First-principles data

Formula	Symmetry	Theory	Result	experiment
HgCl2	Pnma	r²SCAN+D4	ΔE$_f$ -0.8 eV per atom	formation enthalpy -55 kcal/mol (HgCl2 type, 298 K)
RbCuO	Cmcm	DD-r²SCANH with spin-orbit coupling	difference between the lowest direct and fundamental band gaps (E$_{dir}$ − E$_g$) in DD-r2SCANH 0.05 eV	-